The (010) surface plane of AgPt₂Ru₃ (space group Cm, #8) (8.1 Å thick layer) was studied in DFT-r2SCAN, where its mean NN distance equals 2.577 Å, its geometric slab thickness excluding atomic radii equals 7.253 Å and its shortest interatomic contact equals 2.443 Å.
Within PET-OMAD-S (machine-learned potential), the (100) surface of LaSnSe (space group I4/mmm) (6.3 Å film) is found to have a γ_surf of 0.76 J m⁻².
Neutral Va_N (next to 3 Sc and 3 Ti) in N₈Sc₅Ti₃ (space group R3̄m, #166) (vs. pure elements, 32 atoms/cell) was studied in DFT-r2SCAN, where its defect formation energy equals 3.92 eV.
ClO₂SbSr (space group P2₁/m, #11) was studied in HSEsol, where its theoretical smallest valence-to-conduction band gap at the same k-point equals 4.622 eV.
Within DFT (LDA), the (101) surface of Mg4ZnIn5 (space group P4/mmm) (9.4 Å film) is found to have a WF of 3.73 eV.
Within SevenNet-l3i5 (machine-learned potential), Sn₃SrTi (space group P6₃/mmc, #194) is found to have a heat of formation of -0.40 eV per atom.
Neutral Va_Pt (next to 12 Pt) in Pt₇Sb (space group Fm3̄m, #225) (32-atom supercell, Pt-rich conditions) was studied in DFT-PBEsol, where its defect formation energy equals 1.25 eV.
BaGaGePbPt (space group Aem2, #39) was studied in TM, where its electronic DOS in a window of about ±0.4 eV centered on the Fermi energy equals 0.397 states/eV per atom.
B_Ga (next to 4 N) in AlGa₅N₄P₂ (space group R3, #146) (site fraction 1/10) was studied in r2SCAN+rVV10, where its theoretical width of the largest electronic gap close to EF equals 1.025 eV and its theoretical occupied-unoccupied gap equals 1.025 eV.
Ag₂Ca₃Pd₂Sr (space group P4̄m2, #115) was studied in DFT-HSE06 (remark: doubtful: it includes the strain energy of another functional's geometry), where its heat of formation equals -0.48 eV per atom.
Ag_Rh in In₃Rh₂Sc₃ (space group P6̄2m, #189) (site fraction 1/6) was studied in r2SCAN+SOC (remark: doubtful), where its ΔE_sub equals 1.04 eV.
Neutral Va_Pd (site 3 of 3) in CuGa₃La₂Pd₄ (space group P4̄m2, #115) (supercell of 30 atoms) was studied in HISS, where its electronic DOS in a window of about ±0.4 eV centered on the Fermi energy equals 0.506 states/eV per atom.
Within DFT-r2SCAN, AuNbS₃ (space group Cmcm, #63) is found to have an electronic DOS in a window of about ±0.4 eV centered on the Fermi energy of 0.064 states/eV per atom.
The (100) surface plane of AuGaMg₆ (space group I4/mmm, #139) (4.9 Å thick layer) was studied in AM05, where its WF equals 3.44 eV.
Within DFT-HSE06, AgAuCs₂F₆ (space group I4/mmm, #139) is found to have a CBM effective mass of 1.75 m0.
The (112̄0) surface plane of CuF₆Ni (space group R3̄, #148) (9.7 Å thick layer) was studied in r2SCAN+rVV10 (remark: doubtful: it includes the strain energy of another functional's geometry), where its γ_surf equals 1.01 J m⁻².